Computed values

At the PET-OMAD-S (machine-learned potential) level, the (100) face of YAuCuSi2 (space group I-4m2) (8.1 Å film) shows a specific surface energy of 1.4 J/m^2.

At the DFT-LDA level, the point defect Cd_{Pt} in L10 NiPt (space group P4/mmm) (25% Cd) (remark: doubtful) shows a density of states within about 0.4 eV of the Fermi energy of 1.365 states/eV per atom, a spin polarisation of the electronic states near the Fermi level of -16.65 %, a net μ_spin per cell of 1.548 μB and a largest atomic spin magnetic moment of 0.305 μB.

At the GGA-PBEsol level, BeZnS2 (space group I-42d) shows a lowest optical phonon frequency at Γ (imaginary shown as negative) of 111.9 cm-1.

At the N12 level, the (11-20) surface of Fe3Ni5 (space group R3m) (6.2 Å film) shows a density of states within about 0.2 eV of the Fermi energy of 1.277 states/eV per atom, a spin polarisation of the electronic states near the Fermi level of -71.52 % and a largest atomic spin magnetic moment of 2.804 μB.

At the optB88-vdW level, the (100) face of AuSnBi2 (space group Pmmn) (7.8 Å film) (remark: doubtful: it includes the strain energy of another functional's geometry) shows a specific surface energy of 0.5 J/m^2.

According to optB88-vdW, Bi substituting for Si (next to 4 Si and 4 Zr) in ZrSi2 (space group C2/c) (1 in 20) has a density of states within about 0.4 eV of the Fermi energy of 0.328 states/eV per atom.

At the DFT-LDA level, Mo2FeB2 (space group P4/mbm) shows a density of states within about 0.4 eV of the Fermi energy of 0.609 states/eV per atom, a spin polarisation of the electronic states near the Fermi level of -28.70 % and a largest atomic spin magnetic moment of 1.452 μB.

At the MACE-MPA-0 (machine-learned potential) level, Fe8Co6MnNi (space group Fmmm) shows an isotropic shear modulus μ (Hill approximation) of 89.22 GPa, a VRH-averaged elastic modulus E of 231.1 GPa, a maximum phonon frequency at Γ (simulation cell) of 279.8 cm-1, a ΔH_mix relative to Fe4Co3Ni (Pmmm) and Fe4Co3Mn (Pmmm) of 2.688 meV/atom, a Poisson's ratio (Voigt–Reuss–Hill average) of 0.295 and a polycrystalline longitudinal elastic wave velocity v_l of 6.129 km s⁻¹.

At the vdW-DF2 level, Ga2PSb (space group Pmn2_1) shows an isotropic shear modulus μ (Hill approximation) of 29.67 GPa, a VRH-averaged elastic modulus E of 72.37 GPa, a Poisson's ratio (Voigt–Reuss–Hill average) of 0.220, a H_V (empirical estimate) of 4.480 GPa, a polycrystalline longitudinal elastic wave velocity v_l of 4.316 km s⁻¹ and a polycrystalline transverse sound velocity of 2.587 km s⁻¹.

According to GGA-PBEsol, a neutral Cd vacancy (next to 2 Se and 2 Te) in Cd2Zn2SeTe3 (space group Pm) (32-atom cell) has a calculated largest gap near E_F of 0.912 eV and a calculated energy gap between occupied and unoccupied states of 0.000 eV.

At the HSE level, Ca2Mg3Zn (space group R-3m) shows a density of states within about 0.4 eV of the Fermi energy of 0.540 states/eV per atom.

According to HSE, half-Heusler TiNiGe has an isotropic shear modulus μ (Hill approximation) of 94.95 GPa, a VRH-averaged elastic modulus E of 238.8 GPa, an elastic stiffness constant C11 of 270.1 GPa, an elastic stiffness constant C12 of 111.4 GPa, an elastic stiffness constant C44 of 107.0 GPa and a Poisson's ratio (Voigt–Reuss–Hill average) of 0.258.

According to r²SCAN, InGa6Sb7 (space group P1) has a lattice constant a of 4.381 Å, a lattice parameter b of 9.787 Å and a unit cell dimension c of 10.72 Å.

According to PET-OMat-S (machine-learned potential), the point defect Ir_{Pt} (next to 5 Al and 7 Pt) in Pt5Al3 (space group Pbam) (1 in 20) has a substitution energy of 0.6 eV.

At the EAM (force field) level, the (110) face of Ta3W5 (space group P4/mmm) (9.0 Å film) shows a specific surface energy of 2.3 J/m^2.

At the GGA-PBEsol level, the (0001) surface of Sr3IrN3 (space group P63/m) (10.5 Å film) shows a specific surface energy of 0.7 J/m^2.

According to r2SCAN+rVV10, the point defect Se_{F} in LaSF (space group P-6m2) (1 in 18) has a net μ_spin per cell of 1 μB and a largest atomic spin magnetic moment of 0.337 μB.

At the r2SCAN+D3(BJ) level, InGaAlTe3 (space group Cm) shows an electron effective mass of 0.26 m₀.

At the HSE level, a (11-20) film of RhPd (about 10 Å thick, with Pt for the outermost Pd) shows a density of states within about 0.2 eV of the Fermi energy of 0.990 states/eV per atom.

According to SG4, the (100) face of V5Ge (space group Cmmm) (6.2 Å film) (remark: doubtful: it includes the strain energy of another functional's geometry) has a specific surface energy of 2.7 J/m^2.

According to r²SCAN, the (10-10) surface of Sc3FeIn3Ge2 (space group P-62m) (18.3 Å film) (remark: doubtful: it includes the strain energy of another functional's geometry) has a specific surface energy of 1.1 J/m^2.

At the HSE level, K2HSBr (space group P2_1/m) shows an average volume per atom of 29 Å³ per atom.

At the HISS+SOC level, the point defect Sc_{Nb} in Nb2Mo2C3 (space group C2/m) (1 in 8) shows a density of states within about 0.4 eV of the Fermi energy of 0.289 states/eV per atom.

According to r2SCAN+D3(BJ), a sheet of Nb2Mo2O11 (space group R-3m) (1 layer) has a calculated electronic band gap of 2.8 eV.